First-principles data

NiZn2 [P4/mmm]; r²SCAN; modulus of rigidity 50 GPa; modulus of elasticity in tension 130 GPa
hexagonal Cu1 Si1 Y1 [P63/mmc]; r²SCAN; modulus of rigidity 61.5 GPa; modulus of elasticity in tension 153 GPa
orthorhombic Cr2 Mo1 Si6 [C222]; r²SCAN; modulus of rigidity 168 GPa; modulus of elasticity in tension 399 GPa
trigonal Cd1 O6 Te1 Ti1 [P312]; r²SCAN; modulus of rigidity 51 GPa; modulus of elasticity in tension 136 GPa
tetragonal Pd1 Sb2 Ti1 V4 [P-4m2]; r²SCAN; modulus of rigidity 58 GPa; modulus of elasticity in tension 150 GPa
monoclinic F3 H2 Na1 [P21/m]; GGA-PBE; modulus of rigidity 5.5 GPa; modulus of elasticity in tension 15 GPa
hexagonal Rh1 Sn1 Y1 [P-62m]; r²SCAN; modulus of rigidity 44 GPa; modulus of elasticity in tension 117 GPa
orthorhombic B4 Nb3 Pt1 [Pmmm], spin-restricted; GGA-PBE; modulus of rigidity 140 GPa; modulus of elasticity in tension 357 GPa
YNi2Al3 [Cmcm]; r²SCAN; modulus of rigidity 60 GPa; modulus of elasticity in tension 153 GPa
matlockite-type SrBrF; r2SCAN+rVV10; modulus of rigidity 26 GPa; modulus of elasticity in tension 65 GPa
monoclinic As2 Ba2 Ge1 [P21/c]; r2SCAN+rVV10; modulus of rigidity 24 GPa; modulus of elasticity in tension 61 GPa
orthorhombic Al1 Pt2 [Pnma]; GGA-PBE; modulus of rigidity 58.1 GPa; modulus of elasticity in tension 159 GPa